First-principles data

Crystal, Case, Method, Remark, Standard deviation over sites at the top of the valence band of the formation energy (charge +2) [eV]
"peroxide-type STH defect (q = +2) in a-InGaZnO4 (low density, 5.53 g cm⁻³)", "Fermi level at the conduction band minimum, against the perfect film", r2SCAN, "a learned potential made the glass; not checked against measurements, and a related check on crystals missed", 0.35